Q: What does r²SCAN+U give for AmBa2MoO6 [No. 12]?
A: The first-neighbor distance r(Mo–O) is 1.93 Å, the first-neighbor distance r(Am–O) is 2.23 Å and the first-neighbor distance r(Ba–O) is 2.80 Å.

Q: What does r²SCAN give for Cu7Zn3 [No. 12]?
A: The first-neighbor distance r(Cu–Zn) is 2.53 Å and the nearest-neighbour Cu–Cu distance is 2.55 Å.

Q: What does r²SCAN give for Ca2GaPd4Sb3 [No. 115]?
A: The first-neighbor distance r(Pd–Sb) is 2.60 Å, the first-neighbor distance r(Pd–Ga) is 2.62 Å and the first-neighbor distance r(Ca–Sb) is 3.35 Å.

Task: estimate the r²SCAN result for Mg2Rh2Y [No. 127].
Answer: first-neighbor distance r(Mg–Rh) 2.69 Å and first-neighbor distance r(Y–Rh) 2.82 Å